crystal	symmetry	functional	result
pyrochlore Tb₂Zr₂O₇	-	DFT (r2SCAN)	average volume per atom 13.2 Å3/atom
MgCN₃H₃	P6₃/m	hybrid DFT (HSE06)	total magnetic moment per atom 0.00 Bohr magnetons per atom